Computed values

compound; symmetry; case; theory; remark; result
3C-carborundum; No. 216; substitutional iron on the carbon site (FeC), at the allowed chemical potentials that minimize its formation energy; r2SCAN with HSE06 band edges; -; "energy of formation for net charge +3 with the electron chemical potential at the VBM 2.35 eV; energy of formation for net charge +1 with the electron chemical potential at the VBM 3.82 eV; energy of formation for net charge 0 with the electron chemical potential at the VBM 5.56 eV; energy of formation for net charge -1 with the electron chemical potential at the VBM 8.75 eV"
AuRb₃Ge₄; No. 59; hydrogen interstitial defect (Hᵢ), at the allowed chemical potentials that minimize its formation energy; r2SCAN with HSE06 band edges; further charges may be stable; "energy of formation for net charge +1 with the electron chemical potential at the VBM 0.67 eV; energy of formation for net charge -1 with the electron chemical potential at the VBM 2.31 eV"
Ag2CdSnS4; I-42m; Al on Sn's site, in the growth that favours it most; r2SCAN+rVV10 with HSE06 band edges; -; "energy of formation for net charge +1 with the electron chemical potential at the VBM 1.68 eV; energy of formation for net charge 0 with the electron chemical potential at the VBM 0.99 eV; energy of formation for net charge -1 with the electron chemical potential at the VBM 1.08 eV"
Zn₂SeS; No. 156; substitutional fluorine on the sulfur site (FS), at the allowed chemical potentials that minimize its formation energy; r2SCAN with HSE06 band edges; -; "energy of formation for net charge +1 with the electron chemical potential at the VBM -0.19 eV; energy of formation for net charge -1 with the electron chemical potential at the VBM 3.78 eV"
MgCu₂GeTe₄; No. 121; copper-site vacancy (VCu), at the allowed chemical potentials that minimize its formation energy; r2SCAN+rVV10 with HSE06 band edges; -; "energy of formation for net charge 0 with the electron chemical potential at the VBM 0.49 eV; energy of formation for net charge -1 with the electron chemical potential at the VBM 0.54 eV"
silver cobaltite; No. 194; substitutional sulfur on the oxygen site (SO), Wyckoff 4f, x = 1/3, y = 2/3, z = 0.16, chemical potentials most favourable to this defect; r2SCAN with HSE06 band edges; -; energy of formation for net charge 0 with the electron chemical potential at the VBM 3.55 eV
wurtzite beryllium telluride; No. 186; beryllium-site vacancy (VBe), at the allowed chemical potentials that minimize its formation energy; r2SCAN with HSE06 band edges; -; "energy of formation for net charge +2 with the electron chemical potential at the VBM 2.95 eV; energy of formation for net charge 0 with the electron chemical potential at the VBM 2.17 eV; energy of formation for net charge -1 with the electron chemical potential at the VBM 2.32 eV; energy of formation for net charge -2 with the electron chemical potential at the VBM 2.93 eV"
Al₂CuAgSe₄; No. 121; hydrogen interstitial defect (Hᵢ), at the allowed chemical potentials that minimize its formation energy; r2SCAN with HSE06 band edges; -; "energy of formation for net charge +1 with the electron chemical potential at the VBM 1.04 eV; energy of formation for net charge -1 with the electron chemical potential at the VBM 2.70 eV"
calcite-type indium(III) borate; -; hydrogen interstitial defect (Hᵢ), at the allowed chemical potentials that minimize its formation energy; r2SCAN with HSE06 band edges; -; "energy of formation for net charge +1 with the electron chemical potential at the VBM -1.63 eV; energy of formation for net charge -1 with the electron chemical potential at the VBM 6.39 eV"
Bi3In4S10; P-1; Se on S's site, site 2i at 0.37 0.52 0.9, in the growth that favours it most; r2SCAN with HSE06 band edges; -; "energy of formation for net charge +2 with the electron chemical potential at the VBM -1.25 eV; energy of formation for net charge +1 with the electron chemical potential at the VBM -0.34 eV; energy of formation for net charge 0 with the electron chemical potential at the VBM -0.01 eV"
SnAg₂Te₂Se; No. 36; tin-on-silver antisite (SnAg), at the allowed chemical potentials that minimize its formation energy; r2SCAN+rVV10 with HSE06 band edges; further charges may be stable; "energy of formation for net charge +3 with the electron chemical potential at the VBM 1.45 eV; energy of formation for net charge +1 with the electron chemical potential at the VBM 0.57 eV; energy of formation for net charge -1 with the electron chemical potential at the VBM 1.61 eV"
Zn₃SeS₂; No. 9; selenium-on-zinc antisite (SeZn), Wyckoff 4a (0.02, 0.41, 0.01), at the chemical potential limit that most favors the defect; r2SCAN with HSE06 band edges; -; "energy of formation for net charge +2 with the electron chemical potential at the VBM 1.04 eV; energy of formation for net charge +1 with the electron chemical potential at the VBM 1.33 eV; energy of formation for net charge 0 with the electron chemical potential at the VBM 2.23 eV; energy of formation for net charge -1 with the electron chemical potential at the VBM 4.23 eV; energy of formation for net charge -2 with the electron chemical potential at the VBM 6.52 eV"